Calculated properties

| formula | space group | functional | result |
|---|---|---|---|
| cubic Pt₇Sn | #225 | r²SCAN | volume-normalized absorption cross section of a small nanosphere in water (400–700 nm) 15 μm²/μm³; volume-normalized absorption cross section of a small nanosphere in water (700–1350 nm) 3.1 μm²/μm³ |
| orthorhombic La₃Ru | #63 | r²SCAN | Ru-site V_zz -10.1 ×10²¹ V/m²; asymmetry parameter of the electric field gradient at Ru 0.14; absolute value of the nuclear quadrupole coupling constant of ruthenium 112 MHz; maximum ruthenium nuclear quadrupole resonance (NQR) frequency 33.5 MHz |
| monoclinic RbHSO₄ | #14 | r²SCAN | computed direct band gap 6.24 eV |
| monoclinic C₁₁H₆N₂O | #14 | r2SCAN+rVV10 | C–H nearest-neighbor distance 1.07 Å; C–N nearest-neighbor distance 1.16 Å; C–C nearest-neighbor distance 1.20 Å; C–O nearest-neighbor distance 1.34 Å |
| tetragonal Zr₂PdPtCu₂In₂ | #115 | r²SCAN | wavelength of the dip in reflectivity 430 nm; reflectance at the dip minimum 40 % |
| triclinic KTaSiS₅ | #2 | r²SCAN | conduction-band effective mass at 3° from the a axis 0.17 m0; effective mass of electrons at an angle of 18° to the crystallographic b axis 0.98 m0 |
| CsBeCrS3 | Cmcm | HSE06 | computed direct band gap 2.44 eV |
| hexagonal Zr₅GaSn₃ | #193 | r²SCAN | elastic constant C11 225 GPa; elastic constant C12 74.1 GPa; elastic constant C13 57.0 GPa; elastic constant C33 212 GPa; elastic constant C44 72.0 GPa |